Calculated properties

| crystal | space group | case | theory | remark | work function [eV] |
|---|---|---|---|---|---|
| VNbO4 (110) surface | C2/m | d_slab = 11.0 Å | GGA-PBEsol | - | 4.29 |
| Nb6Mo5Pt (001) surface | Immm | d_slab = 6.8 Å | HSE | - | 4.71 |
| YZr3C2S2 (11-20) surface | P3m1 | d_slab = 8.6 Å | GGA-PBEsol | - | 3.13 |
| WMo2Se6 | - | neutral point defect V_Mo (site 1 of 2) in a sheet, periodic cell with 27 atoms | LAK | - | 5.04 |
| Na3VBr6 (100) surface | C2 | d_slab = 6.7 Å | GGA-PBEsol | doubtful: the cells may differ in a second way, such as a distortion that only some of them made, so their differences needn't come from the stated change | 4.99 |
| Mg8Pt2Ni (110) surface | C2/m | d_slab = 8.5 Å | GGA-PBEsol | - | 3.57 |
| L12 YbTl3 (111) surface | - | d_slab = 10.9 Å | HSE | doubtful | 3.64 |
| CoPt2Ni2 (11-20) surface | R3m | d_slab = 6.6 Å | GGA-PBEsol | - | 4.91 |
| LaYRhCu (110) surface | F-43m | d_slab = 7.4 Å | r²SCAN | - | 3.03 |
| Pd2NiTe6 (10-10) surface | P-31m | d_slab = 17.9 Å | SOGGA | - | 4.64 |
| HfTi4N4 (001) surface | I4/m | d_slab = 6.3 Å | EV93 | - | 2.17 |
| Mn2Fe3Co2 | - | (110) film, about 11 Å thick (on the ordered crystal's own axes), with Pt for the outermost Co | r²SCAN | doubtful | 4.70 |
| Ti4CN3 (110) surface | P2/c | d_slab = 7.6 Å | r²SCAN | - | 2.74 |
| Sr2Pd (101) surface | I4/mcm | d_slab = 12.7 Å | HSE12s | - | 2.59 |
| Y2Pt2In3 (110) surface | C2/m | d_slab = 11.9 Å | r2SCAN+SOC | - | 3.46 |
| YPdBC (100) surface | P4/nmm | d_slab = 9.3 Å | r²SCAN | - | 3.60 |
| TiTa2Ge6 | C222 | (001) surface, 13.5 Å film | GGA-PBEsol | - | 4.33 |
| IrB (010) surface | Pnma | d_slab = 3.8 Å | HSE | doubtful | 5.19 |
| ordered W0.5Mo0.5Pt2 | - | thin (110)-oriented layer, ~8 Å thick, outermost Mo replaced by Ti | HSE | - | 4.86 |
| Ta2NbP3 (10-10) surface | R32 | d_slab = 6.6 Å | GGA-PBEsol | - | 4.21 |
| MgZn2 | C2/c | (001) surface, 9.6 Å film | GGA-PBEsol | doubtful | 3.79 |
| Pd3Cu (0001) surface | P6_3/mmc | d_slab = 8.9 Å | HSE | - | 5.11 |
| Zr2TiAl3 (10-10) surface | P6_3/mmc | d_slab = 14.0 Å | rev-vdW-DF2 | - | 4.03 |
| Mg2Zn2Al | - | thin (100)-oriented layer, thickness t ≈ 13 Å (ordered-cell indices), Ca substitution at the outermost Mg sites | HSE | - | 2.81 |